Computed values

r2SCAN+rVV10 predicts that a Br atom (bonded to Ga of the surface) of reacted HBr (split into Br (on Ga) and H (on As)) on GaAs(110) (clean surface) (0.74 nm⁻² coverage) (remark: other products may be lower) has a r(Br_ads–Ga_surf) of 2.38 Å and a height relative to the topmost heavy atom of the surface before adsorption of 1.6 Å.